First-principles data

According to HISS, antimony on the tin site (Sb$_{\mathrm{Sn}}$) in trigonal Pt2 Se8 Sn1 Ti1 (P3m1, #156) (1 of 4 replaced) has a density of states within about 0.4 eV of the Fermi level of 0.109 states/eV per atom.